Simulation summary

trigonal Co2AlGe2 [P-3m1, #164], (0001)-oriented surface, sites: 1
functional: RPA, on RPBE's structures
hydrogen adsorption energy in the random phase approximation: 0.13 eV